DFT results

tetragonal ordered CdSe0.4Te0.6 (I-4m2)
functional: DFT-PBE
energy of formation: -0.50 eV/atom

orthorhombic calcium carbonate (Pnma)
functional: DFT (LDA)
remark: doubtful: it includes the strain energy of another functional's geometry
energy of formation: -2.50 eV/atom
experiment: formation enthalpy -1207.1 kJ/mol (aragonite)

orthorhombic NbHf2N3 (Cmmm)
functional: r²SCAN+rVV10
remark: doubtful: it includes the strain energy of another functional's geometry
energy of formation: -1.77 eV/atom

rhombohedral B6AlSb7 (R3)
functional: DFT-PBE
energy of formation: 0.37 eV/atom

hexagonal InIrTh (P-62m)
functional: LAK
remark: doubtful: it includes the strain energy of another functional's geometry
energy of formation: -0.92 eV/atom

trigonal BiAlO4 (P3121)
functional: DFT-PBEsol
remark: doubtful: it includes the strain energy of another functional's geometry
energy of formation: -1.52 eV/atom

Nb7MoN8 (Pmm2)
functional: DFT-PBEsol
energy of formation: -1.25 eV/atom

Hf7Nb2 (P-6m2)
functional: DFT (r2SCAN)
remark: doubtful: it includes the strain energy of another functional's geometry
energy of formation: 0.06 eV/atom

trigonal ReNbSe2Te2 (P3m1)
functional: PBE+D3(BJ)
energy of formation: -0.31 eV/atom

In5Al3N8 (Cmm2)
functional: PET-MAD-S 1.6 (machine-learned potential)
energy of formation: -0.63 eV/atom

tetragonal BiPt2SrP (I4mm)
functional: DFT-PBEsol
energy of formation: -0.61 eV/atom

orthorhombic Ni3LaBa2O7 (Pmmm)
functional: PBE+U
energy of formation: -2.22 eV/atom

trigonal WTaS2Se2 (P3m1)
functional: DFT (LDA)
energy of formation: -0.89 eV/atom

cubic NiV2 (Fm-3m)
functional: DFT-PBE
energy of formation: 0.46 eV/atom

cubic TiHfSnPbO6 (F-43m)
functional: DFT-PBE
remark: doubtful: it includes the strain energy of another functional's geometry
energy of formation: -2.38 eV/atom

hexagonal Ir3LaGeSi (P63/mmc)
functional: PET-OMat-S (machine-learned potential)
energy of formation: -0.79 eV/atom

orthorhombic VWTi2O8 (Cmmm)
functional: WC
remark: not the ground state
energy of formation: -2.84 eV/atom

orthorhombic ordered Ta0.5Nb0.5RuCo (Imm2)
functional: AM05
remark: doubtful: it includes the strain energy of another functional's geometry
energy of formation: -0.14 eV/atom

rhombohedral MoV2TaO6 (R3)
functional: DFT-PBEsol
remark: doubtful: it includes the strain energy of another functional's geometry
energy of formation: -2.39 eV/atom

SnSiC2 (P-4m2)
functional: LAK
remark: doubtful: it includes the strain energy of another functional's geometry
energy of formation: 0.36 eV/atom

EuSn3 (P4/mmm)
functional: PET-OMat-S (machine-learned potential)
energy of formation: -0.50 eV/atom
experiment: EuSn3 (AuCu3 type, Pm-3m): formation enthalpy -50.48 kcal/mol

trigonal Sn3VS4Se4 (P-3m1)
functional: PBE+D3(BJ)
energy of formation: -0.50 eV/atom

monoclinic ordered Hg0.375Zn0.625O (Pm)
functional: DFT (r2SCAN)
remark: doubtful: it includes the strain energy of another functional's geometry
energy of formation: -1.09 eV/atom

Cr3MnSi4 (R3)
functional: MACE-MPA-0 (machine-learned potential)
energy of formation: -0.36 eV/atom